Calculated properties

| Compound | Space group | Case | Functional | Remark | Result | experiment |
|---|---|---|---|---|---|---|
| (1 0 0)-oriented Ag2HgGeTe2Se2 surface | No. 5 | - | RPBE | relaxed again to a volume 12% larger than its try's | Ead of H using RPBE 0.69 eV | - |
| thortveitite-type manganese pyroarsenate | - | - | r2SCAN+U | - | maximum atomic magnetic moment μ_max 4.24 μB; magnetization 0.00 T; magnetic energy difference ΔE = E_other − EFM (lowest-energy other order) -5 meV per magnetic atom | - |
| Ti3ZnC2 MAX phase | - | - | r²SCAN | - | total magnetic moment per atom 0.00 μB per atom | - |
| Cs2PSe5 | P-1 | - | HSE | - | theoretical minimum direct energy gap 2.46 eV; theoretical band gap in the presence of spin-orbit coupling 2.31 eV | - |
| D023-ZrGa3 | No. 139 | - | r²SCAN | - | compression modulus 107 GPa | - |
| (20-23)-oriented Sc2InN surface | No. 194 | - | GGA-PBEsol | - | surface formation energy 1.47 J/m^2 | - |
| (01-12)-oriented Y8CN3 surface | No. 166 | - | r²SCAN | - | surface formation energy 1.01 J/m^2 | - |
| MnRuAs2 | No. 11 | - | r²SCAN | - | total magnetic moment per atom 0.00 μB per atom | - |
| NaNbN2 | No. 166 | - | r²SCAN | - | theoretical band gap Eg 1.32 eV | - |
| (1 1 -2)-oriented europium thiosilicate surface | No. 11 | - | r²SCAN | - | surface formation energy 0.46 J/m^2 | - |
| CuSbP2Te6 | R-3 | (0001) surface | the study of adsorption in HSE06 (starting from r2SCAN+rVV10's structures) | at this coverage | H adsorption energy (HSE06) 0.75 eV | - |
| AlB2-type manganese diboride | - | - | r²SCAN | - | shear modulus 166 GPa; elastic modulus (E) 388 GPa | - |
| ordered Hf0.5Zr1.5N | No. 164 | - | r2SCAN+rVV10 | the magnetic order is undecided | total magnetic moment per atom 0.13 μB per atom | - |
| YPt2Al2 | No. 129 | - | r²SCAN | - | total magnetic moment per atom 0.00 μB per atom | - |
| SrGa2As2 | No. 10 | - | r²SCAN | - | D_calc 5.14 g cm⁻³; formation energy ΔEcp relative to the most competing phases -22 meV atom⁻¹; cohesion energy 3.42 eV atom⁻¹ | density 5.175 g/cm³ (monoclinic, 200 K, X-ray density) |
| Cd8Zn3PdTe12 | No. 1 | - | r2SCAN+rVV10 | - | compression modulus 45 GPa | - |
| CsMgF3 | Pm-3m | - | r2SCAN+U, scaled to measurement | - | photoluminescence (PL) emission energy of divalent manganese from r2SCAN with a Hubbard U correction 2.25 eV | - |
| HfTaSe4 | No. 12 | - | r²SCAN | - | formation energy from the elements -1.20 eV atom⁻¹ | - |
| K2CuNbSe4 | No. 70 | - | r2SCAN+rVV10 | - | volume 28.4 Å3/atom | - |
| LaMgPdSi2 | No. 129 | - | r2SCAN+rVV10 | - | D_calc 5.43 g cm⁻³; formation energy ΔEcp relative to the most competing phases 42 meV atom⁻¹; cohesion energy 4.78 eV atom⁻¹; density of states at the Fermi level 0.28 per eV per atom | - |
| TaMn3Ni12 | No. 123 | - | r²SCAN | - | shear modulus 100 GPa; elastic modulus (E) 255 GPa | - |
| Ca3Mg7Pt4 | No. 12 | - | r²SCAN | - | volume 21.4 Å3/atom | - |
| (2 1 0)-oriented calcium indate surface | No. 227 | - | r²SCAN | may be polar | surface formation energy 1.47 J/m^2 | - |
| (1 0 -2)-oriented Hg2TeBr3 surface | No. 14 | - | HSE06, as a correction to r2SCAN+rVV10 | - | HSE06 ionization potential 7.28 eV; depth of the HSE06 conduction band minimum below the vacuum level 4.56 eV | - |
| Na2CeCu2Te4 | C2/m | - | r2SCAN+rVV10 | - | D_calc 5.57 g cm⁻³; formation energy ΔEcp relative to the most competing phases 36 meV atom⁻¹; cohesion energy 3.65 eV atom⁻¹; density of states at the Fermi level 0.47 per eV per atom | - |
| Th2Rh2Hg | P4/mbm | - | r²SCAN | - | formation energy from the elements -0.85 eV atom⁻¹ | - |
| (1 3 0)-oriented orthorhombic barium metaniobate surface | No. 20 | - | r²SCAN | - | surface formation energy 1.00 J/m^2 | - |
| ZnBe2Se3 | Fdd2 | - | r2SCAN+rVV10 | - | volume 18.8 Å3/atom | - |
| Ba2LaNbO6 | No. 12 | - | r²SCAN | - | elongation of the Wulff polyhedron 1.02; equilibrium morphology flatness 1.12; Wulff area ratio A_{hkl}/A_total for the dominant form 32 %; surface energy weighted by Wulff facet area fractions 0.898 J/m^2; formation energy of a 5 nm nanoparticle -3.177 eV atom⁻¹; sphericity of the Wulff shape 0.92 | - |
| InSiSe3 | No. 162 | neutral vacancy on the Se sublattice (V_{Se}) | HSE06+D3 | - | vacancy-induced change in total magnetic moment 0.00 μB | - |
| HgGa4As4S | R3m | (11-20) surface | r2SCAN+rVV10 | - | electron affinity (semilocal DFT) 4.37 eV; semi-local DFT ionization potential (IP) 5.23 eV | - |
| (0 0 1)-oriented WNi2 surface | No. 71 | spin-restricted | r²SCAN | - | workfunction 5.21 eV | - |